Calculated properties

formula	functional	length of the new aluminum–nitrogen bond in the first reaction product [Å]	MBO(Al–N) for the new bond in the first product	partial atomic charge (Hirshfeld) on Al in product 1 [e]	distance between the newly bonded Si and C atoms in the second product [Å]	Mayer's bond order for the new silicon-carbon bond in the second-listed product	Si Hirshfeld charge (product 2) [e]
the gas-phase ligand exchange Al(CH3)2Cl + SiH3N(CH3)2 → Al(N(CH3)2)(CH3)Cl + SiH3CH3	ωB97X-D3(BJ)	1.76	1.19	0.56	1.87	1.10	0.31